Simulation summary

r2SCAN meta-GGA predicts that TiRu3B2 in Pmm2 has an E_f of -0.45 eV per atom.
r2SCAN meta-GGA gives Sn3Si3Bi in P1 a calculated band gap of 0.00 eV.
r2SCAN meta-GGA predicts that SrCuScF6 in P321 has a net magnetic moment μ of 0.00 μB per atom.
GGA-PBEsol predicts that a (221) slab of Co3MoN4 in P-43m (non-spin-polarized) has a surface energy of 1.26 J m⁻².